According to r2SCAN, at 0 K, by one route, Ti₃ZrPb₄O₁₂ (I4mm) has a Psp of 100.3 μC cm⁻².
According to RPBE, Zr₅As₂Te₄(100) (C2/m) (slab: large) has a DFT-RPBE adsorption energy E_ads of N of -1.76 eV.
According to r2SCAN meta-GGA, YRu2Si2 (I4/mmm) has a ρ_calc of 6.97 g/cm^3, a decomposition energy (negative if stable) of -172 meV per atom, a cohesive energy of 6.18 eV atom⁻¹ and a DOS at the Fermi level of 0.42 per eV per atom.
At the r2SCAN meta-GGA level, MgAs₂ (I4₁22) shows a ρ_calc of 3.98 g/cm^3, a decomposition energy (negative if stable) of 46 meV per atom and a cohesive energy of 2.91 eV atom⁻¹.
According to r2SCAN meta-GGA, Al₄Ga₂O₉ (P-3c1) has a formation energy from the elements of -2.89 eV atom⁻¹.
At the r2SCAN meta-GGA level, Rh₁₂Dy₂As₇(3-2-11) (P-3) shows an E_ads(O) from r2SCAN of -0.47 eV, a ΔE_CO* (r2SCAN) of -2.48 eV and an atomic oxygen adsorption energy minus CO adsorption energy from the r²SCAN meta-GGA of 2.01 eV.
At the HSE06 hybrid DFT level, AlSb3O6 (Cmc21) shows a formation energy from the elements of -1.58 eV atom⁻¹.
According to r2SCAN meta-GGA, the (010) surface of Rb16Hg7ZnF32 (Pmmm) has an E_surf of 0.24 J/m2.
According to r2SCAN+rVV10, Cd₂Si₂As₃P (C2) has a minimum anti-site pair energy of 1.76 eV.
At the r2SCAN+rVV10 level, SrTeO₄ (P2₁/c) shows a modulus of elasticity in shear of 31.8 GPa and a modulus of elasticity of 79.8 GPa.
At the r2SCAN+U level, NaMnVO4 (Pnma) shows a bulk elastic modulus of 86 GPa.
At the HSE06 hybrid DFT level, Ga₄GeSb₂Te (I-42m) shows a calculated minimum direct energy gap of 0.83 eV and a calculated band gap in the presence of spin-orbit coupling of 0.60 eV.